DFT results

* Pnma PdSi(011) on P42/mnm ZnF2(101): r2SCAN+rVV10 with HSE06 band edges (remark: this method failed a lab check: a barrier's change between two metals on one substrate) electron barrier 0.715 eV, hole barrier 5.44 eV
* I-42d MgSiAs2(110) on Pnma SrZnO2(101): r2SCAN+rVV10 with HSE06 band edges valence offset (film less substrate) 1.47 eV, conduction offset (film less substrate) -0.628 eV
* fcc Al(100)/cubic NbC(100), fit 2: r2SCAN+rVV10 work of separation 1.66 J/m², shortest distance across 2.02 Å, contact potential 0.567 eV
* FeZn (P4/mmm): r2SCAN largest atomic moment 2.73 μB, magnetisation 1.17 T, size of the spin polarisation at Fermi level 38 %, lead of parallel spins over the best other order 49 meV per magnetic atom
* CoNiSi4 (R-3m): r2SCAN density 5.03 g/cm³, energy above competing phases -25 meV/atom, cohesive energy 5.10 eV/atom, states at Fermi level 0.17 per eV per atom
* monolayer PtTe2 on Ru(0001): r2SCAN+rVV10 with HSE06 band edges (remark: this method failed a lab check: a barrier's change between two contacts, against spectra) electron barrier 1.03 eV, hole barrier -0.375 eV
* tetragonal HfO2(001)/orthorhombic Si2N2O(110): r2SCAN+rVV10 work of separation 2.82 J/m², shortest distance across 1.66 Å, interface dipole -0.148 eV
* hexagonal CuS(0001)/fcc Ag(111): r2SCAN+rVV10 work of separation 1.41 J/m², shortest distance across 2.58 Å, contact potential 1.21 eV
* Ni(001) on Ta2O5(100) (B-type pentoxide structure): r2SCAN+rVV10 spacing 1.66 Å
* orthorhombic KCuO2(010)/tetragonal Bi2O2Se(112): r2SCAN+rVV10 work of separation 0.529 J/m², shortest distance across 2.51 Å, interface dipole -2.05 eV
* ZrSi on top of Si(110): r2SCAN interface energy 1.37 J/m²
* L21 Co2FeAl(110) deposited on hexagonal Si3N4(10-10): r2SCAN+rVV10 with HSE06 band edges (remark: this method failed a lab check: a barrier's change between two metals on one substrate) electron barrier 3.79 eV, hole barrier 2.00 eV
* hexagonal Ru7B3(11-20) deposited on orthorhombic ScAlN2(010) [wurtzite (10-10)]: r2SCAN+rVV10 with HSE06 band edges (remark: this method failed a lab check: a barrier's change between two metals on one substrate) electron barrier 2.26 eV, hole barrier 1.95 eV
* 1L-PtSeS/1L-HfSeS: r2SCAN+rVV10 binding energy 14.3 meV/Å², spacing 3.29 Å, interface dipole 0.0371 eV
* tetragonal InGaP2(001) [zincblende (100)]/tetragonal Cu2HgGeS4(001) heterointerface: r2SCAN+rVV10 with HSE06 band edges valence offset (film less substrate) 0.990 eV, conduction offset (film less substrate) 1.69 eV
* BaCdAsF (P4/nmm): derived from HSE06 and from an estimate of the branch point (r2SCAN+rVV10) shifted height of the branch point above the valence-band top 0.097 eV
* fcc Pt(100)/orthorhombic Ru4Si3(001): r2SCAN+rVV10 work of separation 4.51 J/m², shortest distance across 2.22 Å, contact potential 1.22 eV
* hexagonal Hf(0001)/trigonal La2O2S(0001), fit 2: r2SCAN+rVV10 shortest distance across 2.10 Å, interface dipole 2.58 eV
* orthorhombic TiGe2(010)/rhombohedral Al4C3(0001): r2SCAN+rVV10 shortest distance across 2.11 Å, interface dipole 0.995 eV
* hexagonal ZnO(10-10)/hexagonal GaS(0001) heterointerface: r2SCAN+rVV10 with HSE06 band edges valence offset (film less substrate) -0.702 eV, conduction offset (film less substrate) -0.457 eV
* trirutile MgTa2O6(101)/rhombohedral B(01-12) heterointerface, fit 2: r2SCAN+rVV10 with HSE06 band edges valence offset (film less substrate) -4.10 eV, conduction offset (film less substrate) -1.71 eV
* orthorhombic BaSi2O5(100)/rhombohedral Al2O3(01-12): r2SCAN+rVV10 work of separation 0.859 J/m², shortest distance across 1.88 Å, interface dipole -3.21 eV
* rhombohedral Ba2PCl(01-12)/orthorhombic BiF3(101), fit 2: r2SCAN+rVV10 work of separation 0.407 J/m², shortest distance across 2.69 Å, interface dipole -1.44 eV
* cubic NbC(100)/cubic LaAlO3(110): r2SCAN+rVV10 (remark: this method failed a lab check: work of separation) work of separation 1.28 J/m²
* L12 ScRh3(110)/α-Nd2S3(101), fit 2: r2SCAN+rVV10 shortest distance across 2.30 Å, interface dipole 0.597 eV
* orthorhombic V3B4(001)/tetragonal W2B(211): r2SCAN+rVV10 work of separation 5.32 J/m², shortest distance across 2.03 Å, contact potential -0.535 eV
* C15 LuIr2(100) deposited on Ruddlesden-Popper Ca3Ti2O7(100): r2SCAN+rVV10 with HSE06 band edges (remark: this method failed a lab check: a barrier's change between two metals on one substrate) electron barrier 0.350 eV, hole barrier 3.68 eV
* tetragonal Ba2ZrO4(001)/monoclinic Ga2O3(100) heterointerface: r2SCAN+rVV10 with HSE06 band edges valence offset (film less substrate) 1.08 eV, conduction offset (film less substrate) 1.52 eV
* B2 VTc(111)/cubic HfO2(111): r2SCAN+rVV10 (remark: this method failed a lab check: work of separation) work of separation 1.88 J/m²
* hexagonal Hf(0001) deposited on tetragonal BAsO4(100): r2SCAN+rVV10 with HSE06 band edges (remark: this method failed a lab check: a barrier's change between two metals on one substrate) electron barrier 1.85 eV, hole barrier 4.89 eV
* Al0.9375Ga0.0625N/In0.1875Al0.625Ga0.1875N interface, (0001) orientation, at the in-plane lattice constant of GaN: HSE06 + spin-orbit coupling electron barrier from the first layer into the second -1.08 eV, calculated first layer's gap 4.93 eV, calculated second layer's gap 3.66 eV
* IrTl on amorphous HfSiO4: r2SCAN (remark: a learned potential made the glass; this method failed a lab check: effective work function on HfO₂) effective work function 3.98 eV